DFT results

silver in Fm-3m, C in an interstitial site at the coherent twin boundary with (111) twin plane, vs. its ground-state site in the bulk crystal; PBEsol on rescaled r2SCAN geometries (VASP) (remark: not checked against measurements); site energy at 1.2 Å from the fault center with 6 Ag neighbors -0.105 eV